{"formula": "KLaTi2O6", "sg": "P4/mmm", "xc": "DFT-PBE", "theoretical energy gap [eV]": 1.84}
{"formula": "α-GeSe", "xc": "optB88-vdW", "theoretical energy gap [eV]": 0.92, "expt.": "band gap 1.16 eV (orthorhombic)"}
{"formula": "SiGe", "sg": "Cm", "xc": "RPBE", "theoretical energy gap [eV]": 0.19, "expt.": "Si0.5Ge0.5 (alloy, amorphous): optical gap 1.45 eV (film, hydrogenated a-Si,Ge:H, about 50 at.% Ge, glow discharge, Tauc plot)"}
{"formula": "Pb2Zn2S3Se", "sg": "P3m1", "xc": "DFT-PBE", "theoretical energy gap [eV]": 0.59}
{"formula": "Si3CGe2", "sg": "Imm2", "case": "+4.5% biaxial strain in the (001) plane", "xc": "PBE+SOC", "theoretical energy gap [eV]": 0.00}
{"formula": "orthorhombic Sc₃BN₄", "sg": "Amm2", "xc": "DFT-HSE06", "theoretical energy gap [eV]": 1.57}
{"formula": "orthorhombic Au₃Sb", "sg": "Pmm2", "xc": "DFT-PBEsol", "theoretical energy gap [eV]": 0.00}
{"formula": "orthorhombic NiGe", "sg": "Pnma", "case": "-2% biaxial strain in the (001) plane", "xc": "DFT (LDA)", "theoretical energy gap [eV]": 0.00}
{"formula": "monoclinic HfTiO₄", "sg": "C2/m", "case": "C2/m order with 25% unlike pairs", "xc": "DFT-PBEsol", "theoretical energy gap [eV]": 2.62, "expt.": "HfTiO4 (orthorhombic, Pbcn): optical gap 3.42 eV (film, annealed, indirect allowed transition, XPS Hf:Ti 0.38:0.62, optical absorption)"}
{"formula": "rhombohedral GaScAl₂O₆", "sg": "R3", "case": "+1% biaxial strain in the (0001) plane", "xc": "DFT-PBEsol", "theoretical energy gap [eV]": 4.32}
{"formula": "Sr2TiTaO6", "sg": "P4/mmm", "case": "+2.25% shear strain between [110] and [001]", "xc": "DFT-PBE", "theoretical energy gap [eV]": 0.00}
{"formula": "ilmenite MgTiO₃", "case": "+2% biaxial strain in the (0001) plane, other dimensions held", "xc": "GLLB-SC", "theoretical energy gap [eV]": 5.80, "expt.": "unstrained MgTiO3 (geikielite, R-3): band gap 3.7 eV"}
{"formula": "tetragonal HfNbN₂", "sg": "I4₁/amd", "case": "on the lattice of TiNbN2", "xc": "DFT (LDA)", "theoretical energy gap [eV]": 0.00}
{"formula": "Ge-III", "xc": "DFT-PBE", "theoretical energy gap [eV]": 0.28}
{"formula": "rhombohedral GaBP₂", "sg": "R3m", "case": "+2% biaxial strain in the (0001) plane, other dimensions held", "xc": "HSE06@PBE", "theoretical energy gap [eV]": 1.40}
{"formula": "ScBiSb₂Te₆", "case": "freestanding sheet", "xc": "DFT-HSE06", "theoretical energy gap [eV]": 1.22}
{"formula": "monoclinic Ta₂W₃VC₆", "sg": "Cm", "case": "-2% biaxial strain in the (010) plane", "xc": "DFT-PBEsol", "theoretical energy gap [eV]": 0.00}
{"formula": "orthorhombic Pt₃ZnO₆", "sg": "Cmmm", "case": "+0.5% uniaxial strain along [100]", "xc": "DFT-r2SCAN", "theoretical energy gap [eV]": 0.48}
{"formula": "HfTaSe₄", "case": "freestanding sheet", "xc": "DFT-r2SCAN", "theoretical energy gap [eV]": 0.00}
{"formula": "orthorhombic Ag₂TeO₃", "sg": "Pma2", "xc": "HSE06@PBE", "theoretical energy gap [eV]": 2.40}
{"formula": "ZnIn₂O₄", "case": "freestanding sheet", "xc": "PBE+D3", "theoretical energy gap [eV]": 0.00}
{"formula": "hexagonal PbZnSe₂", "sg": "P6̄m2", "case": "at 2 GPa", "xc": "DFT (LDA)", "theoretical energy gap [eV]": 0.00}
{"formula": "WSeTe", "sg": "P63mc", "xc": "HSE06@PBE", "theoretical energy gap [eV]": 1.21}
{"formula": "orthorhombic SrTiO₃", "sg": "Amm2", "xc": "GW (G₀W₀@PBE)", "theoretical energy gap [eV]": 3.60, "expt.": "SrTiO3 (Pm-3m): band gap 3.2 eV (298 K)"}